- BeCd2Hg2Te5 [P1]: PET-OMat-S (machine-learned potential) shear modulus (Hill average) 16.52 GPa, Young's modulus (Hill average) 43.19 GPa, highest zone-centre vibration of the computed cell 399.0 cm⁻¹, energy of mixing from BeCd4Te5 and BeHg4Te5 in the I-4 structure 2.367 meV/atom, Poisson's ratio (Hill average) 0.307, longitudinal speed of sound in a polycrystal 3.056 km/s
- NiFe2Mn [R-3m]: MACE-MPA-0 (machine-learned potential) shear modulus (Hill average) 68.67 GPa, Young's modulus (Hill average) 179.4 GPa, elastic constant C11 283.0 GPa, elastic constant C12 120.3 GPa, elastic constant C13 64.72 GPa, elastic constant C33 326.0 GPa
- ZrSc2N2 [Immm]: PET-OMat-S (machine-learned potential) shear modulus (Hill average) 90.69 GPa, Young's modulus (Hill average) 225.2 GPa, Poisson's ratio (Hill average) 0.241, longitudinal speed of sound in a polycrystal 7.411 km/s, transverse speed of sound in a polycrystal 4.326 km/s, elastic Debye temperature 588.0 K
- HgCdSeTe [I212121]: PET-OMAD-S (machine-learned potential) shear modulus (Hill average) 12.78 GPa, Young's modulus (Hill average) 35.01 GPa, Poisson's ratio (Hill average) 0.369, longitudinal speed of sound in a polycrystal 2.998 km/s, transverse speed of sound in a polycrystal 1.364 km/s, elastic Debye temperature 145.1 K
- YLaLi2Se4 [P2/m]: MACE-MPA-0 (machine-learned potential) shear modulus (Hill average) 19.14 GPa, Young's modulus (Hill average) 49.13 GPa, Poisson's ratio (Hill average) 0.283, longitudinal speed of sound in a polycrystal 3.683 km/s, transverse speed of sound in a polycrystal 2.025 km/s, elastic Debye temperature 230.5 K
- InSbO3 [R3m]: SevenNet-0 (machine-learned potential) shear modulus (Hill average) 18.19 GPa, Young's modulus (Hill average) 49.97 GPa, elastic constant C11 129.6 GPa, elastic constant C12 85.65 GPa, elastic constant C13 30.04 GPa, elastic constant C33 82.23 GPa
- InRu3SiGe [I4/mmm]: PET-OMat-S (machine-learned potential) shear modulus (Hill average) 65.11 GPa, Young's modulus (Hill average) 175.4 GPa, elastic constant C11 289.0 GPa, elastic constant C12 179.8 GPa, elastic constant C13 118.6 GPa, elastic constant C33 305.2 GPa
- YSc2AlN4 [R-3m]: PET-OMat-S (machine-learned potential) shear modulus (Hill average) 118.5 GPa, Young's modulus (Hill average) 294.3 GPa, elastic constant C11 360.1 GPa, elastic constant C12 125.2 GPa, elastic constant C13 82.05 GPa, elastic constant C33 412.3 GPa
- MgSbSeSI [C2/m]: PET-OMat-S (machine-learned potential) shear modulus (Hill average) 18.15 GPa, Young's modulus (Hill average) 44.41 GPa, highest zone-centre vibration of the computed cell 287.7 cm⁻¹, energy of mixing from MgSbSe2I and MgSbS2I in the C2/m structure -1.336 meV/atom, Poisson's ratio (Hill average) 0.224, longitudinal speed of sound in a polycrystal 3.294 km/s
- SnZr2 [I4/mmm]: PET-OMat-S (machine-learned potential) shear modulus (Hill average) 44.89 GPa, Young's modulus (Hill average) 117.0 GPa, elastic constant C11 128.7 GPa, elastic constant C12 103.9 GPa, elastic constant C13 68.29 GPa, elastic constant C33 156.2 GPa
- Zn2Cd3MgSe6 [P3m1]: PET-OMat-S (machine-learned potential) shear modulus (Hill average) 17.75 GPa, Young's modulus (Hill average) 47.34 GPa, elastic constant C11 70.33 GPa, elastic constant C12 36.49 GPa, elastic constant C13 31.81 GPa, elastic constant C33 85.40 GPa
- Ti3Mo [P4/nmm]: EAM (force field) (remark: doubtful: the cell is unstable against strain in DFT) shear modulus (Hill average) 55.75 GPa, Young's modulus (Hill average) 147.4 GPa, elastic constant C11 190.4 GPa, elastic constant C12 116.8 GPa, elastic constant C13 121.3 GPa, elastic constant C33 153.9 GPa
- ScYCSe [P-6m2]: PET-OMAD-S (machine-learned potential) shear modulus (Hill average) 75.87 GPa, Young's modulus (Hill average) 183.6 GPa, elastic constant C11 195.4 GPa, elastic constant C12 58.40 GPa, elastic constant C13 56.24 GPa, elastic constant C33 217.0 GPa
- Pd3VSe4 [P-43m]: PET-OMat-S (machine-learned potential) shear modulus (Hill average) 10.07 GPa, Young's modulus (Hill average) 27.38 GPa, elastic constant C11 56.75 GPa, elastic constant C12 20.28 GPa, elastic constant C44 6.62 GPa, Poisson's ratio (Hill average) 0.359
- Al3CuSc2 [P-6m2]: MACE-MPA-0 (machine-learned potential) shear modulus (Hill average) 59.43 GPa, Young's modulus (Hill average) 141.8 GPa, Poisson's ratio (Hill average) 0.193, longitudinal speed of sound in a polycrystal 6.542 km/s, transverse speed of sound in a polycrystal 4.034 km/s, elastic Debye temperature 507.8 K
- SnAu3Sr2 [R-3m]: PET-OMat-S (machine-learned potential) shear modulus (Hill average) 18.10 GPa, Young's modulus (Hill average) 48.58 GPa, elastic constant C11 67.20 GPa, elastic constant C12 31.04 GPa, elastic constant C13 46.13 GPa, elastic constant C33 100.2 GPa
- ordered Ti0.5Zr0.5Se0.5Te1.5 [P3m1]: rVV10 shear modulus (Hill average) 13.43 GPa, Young's modulus (Hill average) 35.61 GPa, elastic constant C11 82.87 GPa, elastic constant C12 30.72 GPa, elastic constant C13 15.92 GPa, elastic constant C33 40.24 GPa
- HgNa2K2As2 [R-3m]: LDA shear modulus (Hill average) 5.34 GPa, Young's modulus (Hill average) 14.81 GPa, elastic constant C11 33.68 GPa, elastic constant C12 11.41 GPa, elastic constant C13 13.98 GPa
- Ag3TiTe4 [P-43m]: MACE-MPA-0 (machine-learned potential) shear modulus (Hill average) 5.95 GPa, Young's modulus (Hill average) 14.93 GPa, elastic constant C11 16.23 GPa, elastic constant C12 7.08 GPa, elastic constant C44 7.10 GPa, Poisson's ratio (Hill average) 0.254
- AlZnLiSc [F-43m]: PET-OMAD-S (machine-learned potential) shear modulus (Hill average) 42.90 GPa, Young's modulus (Hill average) 106.4 GPa, elastic constant C11 103.6 GPa, elastic constant C12 50.47 GPa, elastic constant C44 59.14 GPa, Poisson's ratio (Hill average) 0.240
- FeGa2Se4 [I-4]: PET-OMat-S (machine-learned potential) shear modulus (Hill average) 20.12 GPa, Young's modulus (Hill average) 50.94 GPa, elastic constant C11 51.43 GPa, elastic constant C12 26.65 GPa, elastic constant C13 28.84 GPa, elastic constant C33 55.61 GPa
- Al3Ru4Ge [P4/mmm]: PET-OMat-S (machine-learned potential) shear modulus (Hill average) 91.49 GPa, Young's modulus (Hill average) 237.9 GPa, elastic constant C11 317.6 GPa, elastic constant C12 140.8 GPa, elastic constant C13 138.5 GPa, elastic constant C33 314.8 GPa
- W2VS4 [C2/m]: MACE-MPA-0 (machine-learned potential) shear modulus (Hill average) 71.42 GPa, Young's modulus (Hill average) 174.9 GPa, highest zone-centre vibration of the computed cell 369.1 cm⁻¹, Poisson's ratio (Hill average) 0.224, longitudinal speed of sound in a polycrystal 4.968 km/s, transverse speed of sound in a polycrystal 2.961 km/s
- HgPbK2Cl6 [R3]: PET-MAD-S 1.6 (machine-learned potential) shear modulus (Hill average) 6.64 GPa, Young's modulus (Hill average) 18.40 GPa, elastic constant C11 39.79 GPa, elastic constant C12 27.00 GPa, elastic constant C13 20.74 GPa, elastic constant C33 29.93 GPa
- AlRh4Mg2Si [P4/mmm]: MACE-MPA-0 (machine-learned potential) shear modulus (Hill average) 87.28 GPa, Young's modulus (Hill average) 223.7 GPa, elastic constant C11 287.6 GPa, elastic constant C12 112.4 GPa, elastic constant C13 114.0 GPa, elastic constant C33 279.0 GPa
- YCuOSe [P4/nmm]: LDA shear modulus (Hill average) 43.72 GPa, Young's modulus (Hill average) 114.5 GPa, elastic constant C11 205.2 GPa, elastic constant C12 62.15 GPa, elastic constant C13 68.48 GPa
- LaTi2Si2C [P4/mmm]: PET-OMAD-S (machine-learned potential) shear modulus (Hill average) 80.71 GPa, Young's modulus (Hill average) 198.3 GPa, elastic constant C11 253.8 GPa, elastic constant C12 80.66 GPa, elastic constant C13 56.25 GPa, elastic constant C33 209.4 GPa
- MoHfN2 [Pnnm]: PET-MAD-S 1.6 (machine-learned potential) shear modulus (Hill average) 171.6 GPa, Young's modulus (Hill average) 432.5 GPa, Poisson's ratio (Hill average) 0.260, longitudinal speed of sound in a polycrystal 6.813 km/s, transverse speed of sound in a polycrystal 3.878 km/s, elastic Debye temperature 577.0 K
- ordered Cs1.5Li1.5Bi [R-3m]: LDA shear modulus (Hill average) 4.99 GPa, Young's modulus (Hill average) 13.38 GPa, elastic constant C11 23.32 GPa, elastic constant C12 10.11 GPa, elastic constant C13 9.70 GPa
- CuHg2AlS4 [I-4]: GGA-PBEsol shear modulus (Hill average) 23.73 GPa, Young's modulus (Hill average) 64.24 GPa, elastic constant C11 93.79 GPa, elastic constant C12 64.62 GPa, elastic constant C13 63.23 GPa
- AlCuCoW [P4mm]: EAM (force field) (remark: doubtful: it relaxed to a cell whose proportions differ from the given one's by over 8%) shear modulus (Hill average) 43.50 GPa, Young's modulus (Hill average) 119.5 GPa, Poisson's ratio (Hill average) 0.373, longitudinal speed of sound in a polycrystal 4.647 km/s, transverse speed of sound in a polycrystal 2.089 km/s, elastic Debye temperature 291.9 K
- ZnCu2SiO4 [C2/m]: PET-MAD-S 1.6 (machine-learned potential) shear modulus (Hill average) 63.53 GPa, Young's modulus (Hill average) 168.4 GPa, Poisson's ratio (Hill average) 0.326, longitudinal speed of sound in a polycrystal 6.560 km/s, transverse speed of sound in a polycrystal 3.335 km/s, elastic Debye temperature 510.8 K